## baddeleyite (ZrO$_2$), Ca$_{\mathrm{Zr}}$-Ta$_{\mathrm{Zr}}$ pair, charge 0, spin 1/2, about C1 symmetry, nucleus: Zr with 7 O at 2.04 to 2.27 Å, 2.13 Å from the atom with the most spin
PBEsol on HSE06 geometries results
remark: this charge is never the stable one; the isotropic part is numerically unsure by about 3 MHz; the isotropic part lacks core polarization
isotropic ⁹¹Zr HFCC: 8.58 MHz